* cubic ZnAuPtZr (space group F4̄3m): r²SCAN volume 17 Å3/atom